DFT results

Q: What does a mean-field microkinetic model on rev-vdW-DF2 (worse than guessing on published processes) give for thermal ALD of Ir on Ir(111) from Ir(C2H4)2Cp, then H2 (doses: 10 Pa for 2 s then 100 Pa for 10 s, with 5 s purges) (remark: this model missed its lab check; the model has no sink for the precursor's carbon, so any that stays limits growth; no growth of Ir, with solid C favoured; that may be false, as this functional puts deposition too far uphill)?
A: The net growth per cycle (GPC) of Ir at 300 °C is 0.077 atoms/nm².